Co1 Cu1 Se6 in P-1 by r²SCAN → N(EF) 0.12 per eV per atom
Zr6Ni16Ge7 in Fm-3m by r²SCAN → second-order elastic constant C11 315 GPa, second-order elastic constant C12 127 GPa, second-order elastic constant C44 89.0 GPa
C9H6OS in Pc by r2SCAN+rVV10 → formation energy relative to the convex hull 196 meV/atom, atomization energy per atom 5.32 eV atom⁻¹, ρ_calc 1.54 g/cm3
Ag4 In2 Mg3 Zn2 in P-3m1 by r²SCAN → nearest-neighbour Ag–Zn distance 2.63 Å, nearest-neighbour Mg–Ag distance 2.74 Å, nearest-neighbour Ag–In distance 2.81 Å, nearest-neighbour Mg–Zn distance 2.84 Å
Cu1 La1 S3 Sn1 in P2_1/m by HSE → calculated Eg^dir 1.88 eV, bandgap calculated with spin–orbit coupling (SOC) 1.88 eV, calculated lowest direct energy gap with spin–orbit effects 1.88 eV
As1 I2 N1 Zn4 in I-4 by r²SCAN → formation energy relative to the convex hull 14 meV/atom, atomization energy per atom 2.37 eV atom⁻¹, ρ_calc 5.38 g/cm3, spin-orbit-corrected formation energy per atom -0.358 eV atom⁻¹
Nd4Ni3O8 in I4/mmm by r2SCAN+U (remark: 4f levels left out) → formation energy relative to the convex hull 134 meV/atom, ρ_calc 7.38 g/cm3, total moment (4f moments not included) 0.00 μB per formula unit
In2 Ni1 Ru1 in P4/mmm by r²SCAN → n(In 5p) per atom summed over filled states 2.1, centre of gravity of the occupied In 5p states with respect to the Fermi energy -4.20 eV
As3 Ge1 Si2 in C2/m by r2SCAN+rVV10 → B/G ratio 1.40, speed of longitudinal sound waves 3.90 km s⁻¹, transverse speed of sound 2.36 km s⁻¹, Debye velocity 2.61 km s⁻¹, Debye temperature TD 273 K, minimum lattice thermal conductivity 0.59 W m-1 K-1
KCr(CO3)2 in R-3 by r2SCAN+U shifted to the HSE06 gap → static index of refraction (electronic only) 1.71, high-frequency dielectric constant 2.93, real part of the complex refractive index at 589 nm 1.74, optical birefringence (λ → ∞) 0.224, birefringence at a wavelength of 589 nm 0.243, Abbe number 35
Hf2 K2 S5 in C2/c by r2SCAN+rVV10 → K-site Vzz -1.23 ×10²¹ V/m², quadrupole asymmetry parameter for potassium 0.61, K quadrupolar coupling constant CQ (absolute value) 1.80 MHz, highest zero-field quadrupole resonance frequency of the K nuclei 0.951 MHz, Hf-site Vzz 17.2 ×10²¹ V/m², quadrupole asymmetry parameter for hafnium 0.36
Be2 Hf2 Tl1 in Cmmm by r²SCAN → Be quadrupolar coupling constant CQ (absolute value) 0.378 MHz, highest zero-field quadrupole resonance frequency of the Be nuclei 0.190 MHz, Tl-site Vzz -27.5 ×10²¹ V/m², quadrupole asymmetry parameter for thallium 0.55
Co2 Nb1 Ti5 Zr2 in P4/mbm by r²SCAN → volume per atom 17.0 Å³ per atom
Ni2InTe3 in P-3m1 by r2SCAN+rVV10 → total DOS at the Fermi energy calculated with SOC 0.42 per eV per atom
Mg6Pd5Zn in Immm by r²SCAN → bulk elastic modulus 95 GPa
Ga1 Pd4 Sn3 Sr2 in P-4m2 by r²SCAN → interband contribution to ε2 at 3 eV 4.8, interband contribution to ε2 at 5 eV 6.3
Ba1 Bi1 Pd1 in P6_3/mmc by r2SCAN+rVV10 → optical dielectric constant (real part, 633 nm) -0.66, absorptive part ε2 of the complex permittivity for 633 nm light 12
Ca2 Ni3 in Cmce by r²SCAN → N(EF) 0.49 per eV per atom
Ag1 Br3 Rb2 in Pnma by r2SCAN+rVV10 → VB1–VB2 splitting 0.00 eV
Ba2 Sb1 Se5 Te1 in Cmc2_1 by r2SCAN+rVV10 → volume per atom 31.3 Å³ per atom
RhI2Cl in C2/m by r2SCAN+rVV10 → in-plane electron mass 1.2 m₀, electron DOS effective mass 1.7 m₀, NC (300 K) 5.8e+19 cm^-3, energy separation to the next conduction band 0.18 eV, hole eff. mass 2.2 m₀, in-plane hole effective mass 2.0 m₀
CuAl in Pmmn by r²SCAN → ρλ along the worst axis 19.5 ×10⁻¹⁶ Ω m²
Au1 In2 Mg1 in Cmcm by r²SCAN → average partial charge on magnesium by Bader partitioning 1.53 e, average partial charge on gold by Bader partitioning -1.76 e, average partial charge on indium by Bader partitioning 0.11 e
C18H16 in C2/c by r2SCAN+rVV10 → electron effective mass along b 1.8 m₀, effective mass of electrons at an angle of 2° to the normal of the ab plane 2.6 m₀, effective mass of electrons at an angle of 2° to the crystallographic a axis 5.0 m₀
Pt1 Rh5 Y6 in Cmmm by r²SCAN → wavelength of the dip in reflectivity 450 nm, reflectivity at the dip wavelength 32 %
BaIr6In12 in R-3m by r²SCAN → formation energy -0.30 eV atom⁻¹
Rh2 Sc1 Ta1 in P4/mmm by r²SCAN → PDOS(EF) of scandium 3d orbitals per eV per atom of Sc 0.36, PDOS(EF) of tantalum 5d orbitals per eV per atom of Ta 1.47, PDOS(EF) of rhodium 4d orbitals per eV per atom of Rh 0.51
Au1 Na1 O2 in Cmcm by HSE → calculated bandgap energy 2.81 eV
C21H15FO2 in P2_1 by r2SCAN+rVV10 → calculated Eg^dir 3.06 eV
Au3 Pd12 Rh1 in P4/mmm by r²SCAN → Rh spin moment magnitude (with SOC) 1.37 Bohr magnetons, total spin moment (SOC included) 4.67 μB per formula unit
ordered Sr0.5Ca0.5PdGa in P-3m1 by r²SCAN → reflectance at 450 nm 62 %, reflectance at 550 nm 65 %, reflectance at 633 nm 65 %, reflectance at 650 nm 67 %
Ag1 O2 Y1 in P6_3/mmc by r²SCAN → Ag-site Vzz -20.8 ×10²¹ V/m², quadrupole asymmetry parameter for silver 0.00, Y-site Vzz 11.5 ×10²¹ V/m², quadrupole asymmetry parameter for yttrium 0.00, O-site Vzz 6.18 ×10²¹ V/m², quadrupole asymmetry parameter for oxygen 0.00